Simulation summary

Formula  Symmetry  Method  Remark  Magnetic moment per atom [Bohr magnetons per atom]
Cu-In-Al-Bi compound Cu$_{3}$InAlBi$_{3}$  P4/nmm  r2SCAN+rVV10  -  0.00
CoSnSi2  P4/mbm  r2SCAN  the magnetic order is undecided  0.00
Mn-Ir-Pd compound Mn$_{2}$IrPd$_{5}$  P4/mmm  r2SCAN  -  0.00
calcium palladium rhodium fluoride Ca$_{4}$Pd$_{3}$RhF$_{16}$  P$\bar{1}$  PBE0  -  0.00
niobium fluoride NbF$_{4}$  I4/mmm  r2SCAN+rVV10  -  0.00
Mn2InF5  P21  r2SCAN+U  -  0.00
LiBa$_{3}$Sc$_{2}$InAs$_{2}$O$_{5}$  I$\bar{4}$m2  r2SCAN  -  0.00
Ir2AgZn6Al  R-3m  r2SCAN+rVV10  -  0.00
Y-Ti-Nb compound YTiNb  Pm  r2SCAN  -  0.00
CuNi2S4  Fd-3m  r2SCAN  -  0.14
lutetium vanadium oxide Lu$_{2}$VO$_{5}$  P2$_{1}$/m  r2SCAN+U  -  0.00
Sc-Zn-Ga compound ScZn$_{2}$Ga  Pnma  r2SCAN  -  0.00
Y2MgO4  P-3m1  r2SCAN  -  0.00
copper tantalum fluoride CuTaF$_{8}$  P2$_{1}$/m  r2SCAN+rVV10  -  0.00
beryllium phosphide BeP$_{2}$  I4$_{1}$/amd  r2SCAN+rVV10  -  0.00
Ti7Ge  P-6m2  r2SCAN  -  0.02
RuInAs2  P3m1  r2SCAN+rVV10  -  0.00
barium strontium arsenide BaSr$_{5}$As$_{3}$  P$\bar{1}$  r2SCAN  the magnetic order is undecided  0.07
NaSbTe$_{2}$  R$\bar{3}$m  r2SCAN+rVV10  -  0.00
CoTeO$_{4}$  I4$_{1}$md  r2SCAN+U  -  0.00
Sc2RhO5  C2/m  r2SCAN  the magnetic order is undecided  0.12
Sr$_{3}$Mn$_{2}$Sb$_{2}$Te$_{2}$  R$\bar{3}$m  r2SCAN+rVV10  -  0.00
V-Mn-Fe compound V$_{3}$MnFe$_{2}$  P4/mmm  r2SCAN  -  0.31
strontium lanthanum nickel telluride SrLa$_{2}$NiTe$_{5}$  Cm  r2SCAN  -  0.00
silver titanium sulfide Ag$_{5}$TiS$_{4}$  P4/mmm  r2SCAN+rVV10  -  0.00
Y$_{3}$Se$_{2}$S  Immm  r2SCAN  -  0.00
potassium tin telluride K$_{2}$SnTe$_{5}$  I4/mcm  r2SCAN  -  0.00
gallium carbide Ga$_{5}$C  P2/m  r2SCAN  -  0.00
YCoB$_{2}$O$_{6}$  P2$_{1}$2$_{1}$2$_{1}$  r2SCAN+U  -  0.00
Mg2MnNi2Ga  C2  r2SCAN  -  0.00
bismuth vanadium oxide Bi$_{2}$VO$_{5}$  Pbcn  HSE06  -  0.00
Ba2SiAs4  I-42d  r2SCAN+rVV10  -  0.00